## Ba$_{6}$Se$_{3}$S$_{2}$ [C2]
r2SCAN results
Ba$_{6}$S$_{5}$–Ba$_{6}$Se$_{5}$ mixing energy (C2/m endmembers as reference): 4.176 meV atom⁻¹